Task: estimate the HSE06 on r2SCAN geometries result for an O atom (bonded to 3 In; 1.53 Å from the defect) at interstitial H (charge -1; as a hydroxyl; nearest metals In at 2.5 Å, In at 2.6 Å, In at 2.6 Å, In at 2.7 Å and In at 3.0 Å) in amorphous In-Zn oxide (In:Zn = 5:1) (remark: such values missed their lab check; a learned potential made the glass; it may ionize in a larger cell; metals trap two of the electrons, and in HSE06 such forms are almost never as stable as charge +1; includes a lasting rearrangement of the glass).
Answer: ¹⁷O quadrupole coupling constant (C_Q) 3.34 MHz